DFT results

Si-I, complex formed by C in an interstitial position and As on a lattice site, charge 0, spin 1/2, about Cs symmetry, nucleus: Si with 3 Si at 2.31 to 2.37 Å and 1 As at 2.34 Å, 3.36 Å from the atom with the most spin, mean of 2 alike
functional: DD-PBE0 on HSE06 geometries
remark: sensitive to the k-mesh
integrated spin magnetization in the atom's Voronoi volume: 0.038 electrons

4H-SiC, Ti in an interstitial position, 4H polytype, charge 0, spin 1, about Cs symmetry, nucleus: C with 4 Si at 1.88 to 1.89 Å, 4.99 Å from the atom with the most spin, mean of 2 alike
functional: r2SCAN on HSE06 geometries
remark: the ground state is unsure
integrated spin magnetization in the atom's Voronoi volume: 0.007 electrons